Computed values

| formula | space group | case | theory | result |
|---|---|---|---|---|
| SiGe alloy (Ge fraction: 8%, dopant: Ga, doping level: 10^19.5/cm³, growth temperature: 900 °C) | - | - | r²SCAN | log10 of the holes per cm³ 19.50; acceptor level 0.0373 eV; supersaturation -0.298 eV |
| (01$\bar{1}$2)-oriented RaNi$_{12}$B$_6$ surface | R$\bar{3}$m, rhombohedral | no spin | r2SCAN | surface energy 1.9 J/m2 |
| Ba$_2$Sr$_2$Cu$_{13}$ | R$\bar{3}$m, rhombohedral | - | PBE | magnetic moment 0.0 μB/atom |
| SrRh2 | P63/mmc | (10-10) surface | r2SCAN | surface energy 1.2 J/m2 |